Calculated properties

Within r2SCAN, the cadmium zinc telluride CdZnTe₂ [#122] is found to have a ρ of 5.67 g/cm^3, a decomposition energy ΔEd (compound minus competing phases) of 5 meV atom⁻¹ and a cohesion energy of 2.33 eV/atom.